GGA-PBE predicts that TiZr2SiO8 (Cmm2) has a calculated minimum direct energy gap of 2.152 eV.

LDA gives ordered SbCl1.5Br1.5 (Pm) (on the lattice of Ru2Cl3Br3) a calculated minimum direct energy gap of 0.723 eV.

LDA predicts that ordered Cd0.5Zn0.5Sn2O5 (Amm2) has a calculated minimum direct energy gap of 1.029 eV.

LAK gives ordered Mg0.4Hg0.6O (Imm2) (remark: doubtful: the gap is so narrow that the bands may be crossed or inverted) a calculated minimum direct energy gap of 0.043 eV.

PBE+D3(BJ) gives ordered Sn0.5Si0.5C (P63mc) a calculated minimum direct energy gap of 2.411 eV.

GGA-PBEsol gives AlIn2GaO6 (R3) (on the lattice of ScIn2GaO6) a calculated minimum direct energy gap of 1.485 eV.

PBE0+D4 predicts that Na4AgF3Br2 (Immm) has a calculated minimum direct energy gap of 3.705 eV.

r²SCAN gives ordered Cd0.5Zn0.5O (Pmn21) a calculated minimum direct energy gap of 0.485 eV.